DFT results

HfSiC2 in P63mc, hexagonal, (10-10)-oriented surface, 8.8 Å thick film by PBE -> ionization energy 4.5 eV
BiSbN2F2 in C2/c, sheet, 1 layer by PBE+D3(BJ) -> ionization energy 6.4 eV
In2GaAlAs4 in Cm, monoclinic, (010)-oriented surface, 6.3 Å thick film by PBE -> ionization energy 5.1 eV
Bi2O2Se in I4/mmm, tetragonal, (101)-oriented surface, 11.1 Å thick film by PW91 -> ionization energy 4.4 eV; vs expt.: Bi2O2Se (I4/mmm): ionisation energy 5.1 eV (n-type, valence band level)
ZrO2, (010) film, about 10 Å thick by PBE -> ionization energy 7.0 eV
Ga6AsP2Sb3 in P31m, trigonal, (10-10)-oriented surface, 18.7 Å thick film by PBE -> ionization energy 4.4 eV
ordered Zr0.5Ti0.5O2 in P2/c, monoclinic, (001)-oriented surface, 10.2 Å thick film by PBEsol -> ionization energy 6.1 eV
ordered Ba0.5Sr0.5O in R-3m, rhombohedral, (11-20)-oriented surface, 5.7 Å thick film by r2SCAN -> ionization energy 2.7 eV
RbO3Cl in R3m, rhombohedral, (11-20)-oriented surface, 9.1 Å thick film by PBE -> ionization energy 6.3 eV
ordered Hf0.5Zr0.5O2 in Pmmn, orthorhombic, (010)-oriented surface, 5.4 Å thick film by PBE -> ionization energy 4.8 eV
Ge2BiSbTe5 in Cm, (010) surface, 12.1 Å film by PBEsol -> ionization energy 4.6 eV
Sc2InN3 in P-3m1, trigonal, (10-10)-oriented surface, 5.6 Å thick film by PBEsol -> ionization energy 3.9 eV
MgScAlO4 in R3m, (11-20) surface, 4.9 Å film by revPBE -> ionization energy 5.1 eV
Cd2SnO4 in Pbam, orthorhombic, (010)-oriented surface, 14.9 Å thick film by LDA -> ionization energy 6.3 eV
Al3Ga3As4Sb2 in Cm, monoclinic, (010)-oriented surface, 18.8 Å thick film by r2SCAN -> ionization energy 4.9 eV
CrBr3 in R-3, rhombohedral, nanosheet, 1L nanosheet by vdW-DF2 -> ionization energy 6.7 eV
Bi3SbSeSTe4, nanosheet by PBEsol (remark: doubtful) -> ionization energy 5.2 eV
Sr2GaTaO6 in I4/m, tetragonal, (100)-oriented surface, 5.5 Å thick film by r2SCAN -> ionization energy 5.1 eV
B2 CsBr, (110)-oriented surface, 6.0 Å thick film by PBE -> ionization energy 5.2 eV; vs expt.: CsBr (Pm-3m): ionisation energy 7.29 eV (photoelectric threshold)
alpha-LiAlO2 in R-3m, (11-20) surface, 4.2 Å film by HSE06@PBE -> ionization energy 6.5 eV
rock-salt MgS in Fm-3m, cubic, (110)-oriented surface, 9.2 Å thick film by r2SCAN+D3(BJ) -> ionization energy 5.1 eV
HfZrP2I2, nanosheet by PBEsol -> ionization energy 5.5 eV
ordered AlTe0.5Se0.5, nanosheet by PBE (remark: doubtful) -> ionization energy 5.5 eV
In4Ga2Se5S, neutral selenium monovacancy (V_Se) (site 4 of 5) in a sheet, 36 atoms/cell by PBE (remark: doubtful) -> ionization energy 5.7 eV